{"formula": "Na₆AsPS₈", "sg": "Pm", "xc": "DFT-LDA", "remark": "doubtful: it includes the strain energy of another functional's geometry", "formation energy referenced to the Pmn21 phases of Na₃AsS₄ and Na₃PS₄ [meV/atom]": 0.200}